Computed values

compound & space group & system & functional & remark & result \\
\hline
In4SiS4 & Cc, No. 9 & - & r2SCAN meta-GGA & - & a 13.84 Å; b 11.01 Å; c 6.738 Å; crystal density 4.381 g/cm3; mean nearest-neighbor separation 2.437 Å; conventional-cell β 114.7 deg \\
ordered Mg0.25Zn0.75Se & C2/m, No. 12 & using the MgCd3Se4 cell parameters & optPBE-vdW & - & calculated minimum direct energy gap 0.779 eV \\
Fe2AuNi4 & Imm2, No. 44 & - & EAM (force field) & without LO-TO splitting & maximum zone-center phonon frequency (no LO-TO splitting) 282 cm⁻¹ \\
C11H7AuIN & P-1, No. 2 & at a pressure of 8 GPa & rVV10 & - & lowest optical-branch frequency at the BZ center (negative for an imaginary mode) 28.17 cm⁻¹ \\
NbSnPtSe6 & R3, No. 146 & using the NbSnPtS6 cell parameters & HISS+SOC & - & electronic density of states near the Fermi level (within about 0.2 eV) 0.338 states/eV per atom \\
Sc2S2Se & R-3m, No. 166 & - & DFT-LDA & - & heat of formation -2.01 eV/atom \\
CsHSe & P21/m, No. 11 & - & DFT (PBEsol) & - & average volume per atom 32.5 Å^3/atom \\
ordered Zn0.2Hg0.8S0.8Se0.2 & P1, No. 1 & - & Stillinger-Weber (force field) & without LO-TO splitting & maximum zone-center phonon frequency (no LO-TO splitting) 410 cm⁻¹ \\